compound  space group  functional  DOS at the Fermi level (SOC included) [per eV per atom]  cohesion energy calculated with SO coupling [eV atom⁻¹]
Nb14WAl  P4/mmm, tetragonal  r²SCAN  1.11  6.30